formula	system	functional	average DOS within approximately ±0.4 eV of the Fermi level [states/eV per atom]
modified-fluorite ruthenium(IV) oxide	P dopant on a Ru site, 1 of 8 replaced	r²SCAN-L	0.616